Simulation summary

Compound  Case  Functional  Remark  0/-1 CTL referenced to the 4H-SiC VBM [eV]
Si vacancy near the interface of SiO2 on the (1-100) face of 4H-SiC  on the 4H-SiC side, 1.9 Å from interface 1, site with 4 C nearest neighbors  r2SCAN meta-GGA  one site in one model; a metastable level in HSE06; the defect moves or rebonds away from this site; a broken-symmetry spin state; the same calculation in HSE06 missed its lab check  1.79